C20H16 (#2); r2SCAN+rVV10; mean Bader charge (C) -0.03 e; mean Bader charge (H) 0.04 e
Ca3AuIn3Si2 (P-62m), 197Au Mössbauer spectrum; r2SCAN meta-GGA; quadrupole splitting (Au) 0.11 mm/s; field gradient Vzz (Au) 1.01 ×10²¹ V/m²; field gradient's asymmetry (Au) 0.00
MgPtAuZn (#119), Mössbauer signal from 197Au nuclei; r2SCAN meta-GGA; quadrupole splitting (Au) 1.85 mm/s; field gradient Vzz (Au) 17.5 ×10²¹ V/m²; field gradient's asymmetry (Au) 0.00
Ba4ScRu3O12 (R-3m); r2SCAN meta-GGA; Curie Weiss temperature -353 K
WPt2Au (#123); r2SCAN meta-GGA; quadrupole coupling size (Au) 149 MHz; highest NQR line (Au) 74.5 MHz
Zr2FeRu (#225); r2SCAN meta-GGA; Curie Weiss temperature 111 K
TlAgRhF6 (#149); r2SCAN meta-GGA; hole mass (in the ab plane) 16 m_e; hole mass (along c) 34 m_e
Sr4Cr3O10 (#64); r2SCAN+U; net moment 0.00 μB per atom
Ba2VN3 (Cmce), Mo on V's site, in the growth that favours it most; r2SCAN with HSE06 band edges (remark: further charges may be stable); formation energy with Fermi level in mid gap -0.69 eV
Mg4RuIrGe2 (#187); r2SCAN meta-GGA; daylight through a 10 nm film 32 %
FeRhPd2Pt2 (#26); r2SCAN meta-GGA; field gradient's asymmetry (Rh) 0.54
IrZn2 (#62); r2SCAN meta-GGA; field gradient Vzz (Ir) -5.75 ×10²¹ V/m²; field gradient's asymmetry (Ir) 0.86; quadrupole coupling size (Ir) 114 MHz; highest NQR line (Ir) 63.3 MHz
ScRhSi2 (Pnma), holes; HSE06 + spin-orbit coupling; highest power factor over relaxation time (600 K) 0.50 ×10¹⁰ W/(m K² s)
Ba2Ca2As2O (#139); r2SCAN + spin-orbit coupling (remark: The undoped crystal's own electrons and holes change the coefficient by 10 μV/K or more up to 10¹⁸ per cm³ at 900 K, and the second set's often at heavier doping and lower temperature too. Those values hang on the gap, and on giving electrons and holes the same relaxation time. r2SCAN usually makes a gap too narrow. HSE06 gives these bands a gap of 0.97 eV); undoped Seebeck coefficient with scattering by density of states (300 K) -345 μV/K
ScAuZn4 (#191); r2SCAN meta-GGA; quadrupole coupling size (Au) 186 MHz; highest NQR line (Au) 92.9 MHz
V2CS (#166); r2SCAN + spin-orbit coupling; magnetic anisotropy constant -0.098 MJ/m³; magnetic anisotropy energy -0.014 meV per magnetic atom